Co3Ga (Fm-3m), Pd substituting for Co (next to 8 Co), 1 in 24 by PET-OMat-S (machine-learned potential) -> substitutional energy 0.2 eV
distrontium copper trioxide (Immm), Se on the O site (Se_O) (next to 2 Cu), 1 in 15 by r2SCAN+rVV10 (remark: doubtful: it includes the strain energy of another functional's geometry) -> substitutional energy 4.2 eV